Simulation summary

When Mg3TeO6 in R-3 is calculated with the RPA on formation and cohesion (on r²SCAN's orbitals), the ACFDT-RPA formation energy is -2.42 eV atom⁻¹ and the atomisation energy per atom within the random phase approximation (RPA) is 4.52 eV atom⁻¹.

We ran PBEsol on rhombohedral Mn2Fe5Be6 in #166 and found that its density is 6.32 g/cm3, its energy relative to competing phases is 61 meV atom⁻¹ and its electronic DOS g(EF) is 0.77 per eV per atom.

We ran HSE06 on triclinic ErNi2ScO5 in #2 and found that its density is 7.14 g/cm3.

We ran r2SCAN on MnAlSi in I4mm and found that its density is 5.13 g/cm3, its energy relative to competing phases is 30 meV atom⁻¹ and its cohesive energy is 4.12 eV atom⁻¹.

When Sn2GeAs4 in I-42m is calculated with r²SCAN+rVV10, the formation energy is -0.04 eV atom⁻¹.

When Mg2V3S5 in C2/c is calculated with r2SCAN, the formation energy is -1.42 eV atom⁻¹.

We ran r²SCAN+rVV10 on Cr2RuS5 in C2/c and found that its formation energy is -0.86 eV atom⁻¹.

We ran r²SCANh on monoclinic Lu2MgWO4N2 in #4 and found that its calculated energy gap is 4.10 eV.

When triclinic Ru3O4 in #2 is calculated with r2SCAN, the density is 8.02 g/cm3, the cohesive energy is 5.28 eV atom⁻¹ and the electronic DOS g(EF) is 0.48 per eV per atom.

We ran r2SCAN on tetragonal YMn4Al8(001) surface in #139 and found that its surface energy is 1.71 J m-2.

We ran r2SCAN on Al3NbO6 in P63/mmc and found that its formation energy is -3.07 eV atom⁻¹.

We ran r2SCAN on LaLu2N3 in P63/mmc and found that its volume per atom is 14.7 Å³ per atom.